First-principles data

DFT (PBEsol) gives Fe2RhAu (I4/mmm) a formation energy from the elements of 0.06 eV per atom. r2SCAN meta-GGA gives the (110) surface of IrCo2Al (P4/mmm) (7.4 Å film) a spin polarisation near the Fermi level of -53.44 % and a maximum local spin moment of 1.871 μ_B. r2SCAN meta-GGA gives a (001)-oriented Tl2HgBr4 surface (C2/m) (7.7 Å thick film) a calculated band-gap energy of 2.77 eV. DFT-LDA predicts that Y2GaGe2 (C2/m) has a calculated band-gap energy of 0.00 eV. HSE12s predicts that a neutral missing Rh atom (V_Rh) (site 3 of 3) in Ta2Rh5Ni (Pbam) (calculated in a cell of 32 atoms) has a DOS within ~0.4 eV of EF of 0.450 states/eV per atom. r2SCAN meta-GGA gives a sheet of Ti2ZrMoTe8 (P2/m) (1-layer) (remark: not the ground state) a DOS within ~0.2 eV of EF of 0.316 states/eV per atom and a maximum local spin moment of 1.914 μ_B. HSE06 hybrid DFT predicts that a (101)-oriented Sc2HfIn3 surface (P4/mmm) (6.1 Å thick film) has a calculated band-gap energy of 0.00 eV. GAM predicts that the (11-20) surface of CoAg2Cu3 (P-3m1) (8.0 Å film) has a DOS within ~0.2 eV of EF of 0.631 states/eV per atom, a spin polarisation near the Fermi level of -41.61 % and a maximum local spin moment of 1.930 μ_B. WC gives CuBiS2 (R-3m) a calculated band-gap energy of 0.72 eV. As measured, CuBiS2 (Pnma) has a band gap of 1.65 eV (approximate value). HSE06 hybrid DFT predicts that a substitutional P impurity at the Sb site (P_Sb) in RbKNaSb (F-43m) (1/8 substitution) (remark: doubtful: it includes the strain energy of another functional's geometry) has an energy of substitution of 1.06 eV. HISS gives a substitutional Pb impurity at the Sn site (Pb_Sn) in Be2Sn2PAs3 (C2) (10% Pb-doped) a calculated widest gap in the density of states around EF of 1.548 eV and a calculated HOMO-LUMO energy gap ΔEHL of 1.548 eV. PBEsol+DMFT gives Hf substituting for Nb (site 2 of 2) in MnNb2S4Se2 (P3m1) (1 in 8) (remark: not the ground state) a largest local d moment surviving at long times in the paramagnet of 2.920 μ_B and a largest instantaneous d-shell magnetic moment of 3.217 μ_B. MEAM (force field) predicts that Pt3Ni7 (C2/m) has an arithmetic mean of the Voigt and Reuss shear moduli of 83.18 GPa, a Hill Young's modulus EH of 220.6 GPa, a Voigt-Reuss-Hill Poisson ratio ν_VRH of 0.326, a longitudinal wave speed cL in a polycrystal of 4.872 km/s, a polycrystalline transverse sound velocity of 2.477 km/s and a Debye temperature (elastic) of 359.0 K. r2SCAN meta-GGA gives ZrSc17As6P9S3 (P1) a DOS within ~0.4 eV of EF of 0.230 states/eV per atom. rev-vdW-DF2 predicts that the (001) surface of Rb4KF5 (I4/m) (11.1 Å film) has an electron affinity χ of 1.13 eV. r2SCAN meta-GGA predicts that a substitutional Rh impurity at the Si site (Rh_Si) in dihafnium silicide (Hf2Si) (I4/mcm) (1/8 substitution) has an energy of substitution of 1.27 eV. MS-PBEl predicts that a (311)-oriented L12 TaIr3 surface (Pm-3m) (5.9 Å thick film) has a DOS within ~0.2 eV of EF of 1.092 states/eV per atom. r2SCAN meta-GGA gives a neutral missing Al atom (V_Al) in Y6Al2N (Fm-3m) (relative to the pure elements, supercell of 36 atoms) a formation energy of 3.36 eV. optB88-vdW predicts that a neutral C interstitial in IrCu3 (P63/mmc) (24-atom cell) has a DOS within ~0.4 eV of EF of 0.715 states/eV per atom. r2SCAN meta-GGA gives ZrTi2Ir2RhIn3 (Amm2) (remark: doubtful: the average over energy may be far from the value at the Fermi level itself, and can even change the other way) a DOS within ~0.4 eV of EF of 0.466 states/eV per atom. r2SCAN meta-GGA gives S substituting for Cl in LuH2O2Cl (Pnma) (1 in 8) an energy of substitution of 2.94 eV. MACE-MPA-0 (machine-learned potential) predicts that a (010)-oriented Ca7Pd2Au2 surface (Imm2) (7.6 Å thick film) has a surface energy σ of 0.59 J/m^2. vdW-DF2 gives a substitutional Pt impurity at the Ta site (Pt_Ta) in cubic tantalum carbide (1/16 substitution) a DOS within ~0.4 eV of EF of 0.363 states/eV per atom. GAM predicts that SrZn3Ga9 (P-1) has a DOS within ~0.4 eV of EF of 0.348 states/eV per atom.